triclinic CsIn2MoF8 [P-1] | r2SCAN+U | m_e* at 10° from the ab-plane normal: 0.82 m_0 | electron effective mass at 7° from the a axis: 1.5 m_0 | electron effective mass at 18° from the normal to the ac plane: 2.7 m_0
triclinic C9H11BrN2O3 [P-1] | r2SCAN+rVV10 | electron mass 10° off the [11−1] direction: 6.5 m_0 | electron mass 6° off the [111] direction: 14 m_0
triclinic C36H34O2 [P-1] | r2SCAN+rVV10 | effective electron mass along a direction 13° from [010]: 1.3 m_0 | electron m* (∥ a): 8.1 m_0
hexagonal Ba3LuRuIrO9 [P6_3mc] | DFT (r2SCAN) | electron eff. mass (ab plane): 6.2 m_0 | electron m* (∥ c): 4.1 m_0
Ni2In-type SrH2 | DFT (r2SCAN) | electron eff. mass (ab plane): 0.50 m_0 | electron m* (∥ c): 0.38 m_0
BaPb3Te4 [Cmmm] | r2SCAN+rVV10 | electron m* (∥ a): 0.13 m_0 | electron m* (∥ c): 0.15 m_0 | conduction-band effective mass along b: 0.57 m_0
orthorhombic CsLi2TaSe4 [Ama2] | r2SCAN+rVV10 | electron m* (∥ c): 1.3 m_0 | electron m* (∥ a): 2.3 m_0 | conduction-band effective mass along b: 3.9 m_0
alpha-MnTe2O5 | r2SCAN+U | electron eff. mass (ab plane): 1.2 m_0 | electron m* (∥ c): 0.29 m_0
triclinic C8H7NdO9 [P-1] | r2SCAN+rVV10 | electron mass 6° off the [1−11] direction: 1.8 m_0 | electron mass 21° off the [10−1] direction: 4.2 m_0 | effective electron mass along a direction 14° from [010]: 7.5 m_0
triclinic TlMo2O2Cl7 [P-1] | r2SCAN+U+rVV10 | electron effective mass in a direction tilted 7 degrees from the c axis: 17 m_0
TlInBrCl [R3m] | r2SCAN+rVV10 | electron eff. mass (ab plane): 0.48 m_0 | electron m* (∥ c): 0.83 m_0
La6BO6N3 [Cmcm] | DFT (r2SCAN) | electron m* (∥ a): 0.50 m_0 | electron m* (∥ c): 0.55 m_0 | conduction-band effective mass along b: 3.8 m_0
monoclinic Rb2PuS3 [C2/m] | r2SCAN+rVV10 | electron m* (∥ a): 5.3 m_0 | conduction-band effective mass along b: 20 m_0
monoclinic Sr2ZnPoO6 [C2/m] | DFT (r2SCAN) | conduction-band effective mass along b: 0.41 m_0 | effective electron mass at 6° to the a* axis: 0.50 m_0 | electron effective mass in a direction tilted 6 degrees from the c axis: 0.57 m_0
RbNdMnTe3 [Cmcm] | r2SCAN+rVV10 | electron m* (∥ a): 1.1 m_0 | electron m* (∥ c): 1.5 m_0 | conduction-band effective mass along b: 5.5 m_0
monoclinic CsK3Ag2As2 [Pm] | r2SCAN+rVV10 | conduction-band effective mass along b: 0.22 m_0 | electron effective mass at 18° from the a axis: 0.50 m_0 | m_e* at 18° from the ab-plane normal: 0.53 m_0